Simulation summary

Task: estimate the DFT-r2SCAN result for B substituting for Si at the metastable form of the coincidence interface of tetragonal MoSi2(110) with O-terminated α-quartz SiO2(0001) (areal solute density 1/1.59 nm⁻², commensurate 9:7 surface cells, θ = 19°, ε(SiO2) = 4.4%, 4%) (remark: not checked against measurements; an idealized interface, with no sites tried inside the SiO2; the partner has distorted; the clean interface may be only metastable; the host has moments that may be an artifact; a lower, rearranged form isn't counted; the conductor would break within itself first; the fracture surfaces are metastable; the bare oxygen-rich face may have a lower form).
Answer: free-surface segregation energy from a substitutional site in bulk MoSi2 (negative if bound) (solute on the MoSi2 fracture surface) -1.28 eV

Q: What does DFT-r2SCAN give for Si substituting for Mo at the coincidence interface of tetragonal MoSi2(110) with β-Si3N4(0001) (0.53 nm² per antisite atom, 3:1 surface unit cells, rotation angle 29.9°, misfit strains of 3.1% and 2.8% taken up by Si3N4) (remark: not checked against measurements; an idealized interface, with no sites tried inside the Si3N4; the two sides sheared, so it depends on the coverage; the fracture surfaces are metastable; includes a transfer of charge that parted faces wouldn't have)?
A: The free-surface segregation energy from a substitutional site in bulk MoSi2 (negative if bound) (antisite atom on the Si3N4 fracture surface) is -4.38 eV.

Task: estimate the DFT-r2SCAN result for Si substituting for Mo at the coincidence interface of tetragonal MoSi2(110) with TiN(001) (1.06 nm² per antisite atom, 6:12 surface unit cells, rotation angle 1.7°, misfit strains of 2.7% and -3.8% taken up by TiN) (remark: not checked against measurements; an idealized interface, with no sites tried inside the TiN).
Answer: free-surface segregation energy from a substitutional site in bulk MoSi2 (negative if bound) (antisite atom on the TiN fracture surface) -3.70 eV

Q: What does DFT-r2SCAN give for S substituting for Mo at the coincidence interface of tetragonal MoSi2(110) with N-terminated wurtzite AlN(000-1) (areal solute density 1/0.71 nm⁻², commensurate 4:9 surface cells, θ = 0.1°, ε(AlN) = -2.8%, -3.1%) (remark: not checked against measurements; an idealized interface, with no sites tried inside the AlN; the conductor would break within itself first; the fracture surfaces are metastable)?
A: The free-surface segregation energy from a substitutional site in bulk MoSi2 (negative if bound) (solute on the MoSi2 fracture surface) is -8.02 eV.

Q: What does DFT-r2SCAN give for P substituting for Mo at the coincidence interface of tetragonal MoSi2(110) with Ta-terminated WC-type TaN(0001) (one solute atom per 0.71 nm², matched at 4:9 surface cells, rotated by 0.1°, TaN strained by 2.8% and 2.5%) (remark: not checked against measurements; an idealized interface, with no sites tried inside the TaN; the host has moments that may be an artifact; the conductor would break within itself first)?
A: The free-surface segregation energy from a substitutional site in bulk MoSi2 (negative if bound) (solute on the TaN fracture surface) is -7.14 eV.